Computed values

## Fe7Ni5 (Cmmm), (010) surface
r2SCAN meta-GGA results
E_vac − EF: 4.4 eV

## cubic Zn16Cu7Zr6 (1 0 0) (Fm-3m)
GGA-PBEsol results
E_vac − EF: 4.0 eV